{"formula": "L12 TiPd3", "xc": "r²SCAN+rVV10", "remark": "doubtful", "DOS within ~0.2 eV of EF [states/eV per atom]": 0.301}
{"formula": "La2ScNb", "sg": "Pmm2", "xc": "DFT (LDA)", "DOS within ~0.2 eV of EF [states/eV per atom]": 1.320, "Fermi-surface average of vF [10⁵ m/s]": 2.550}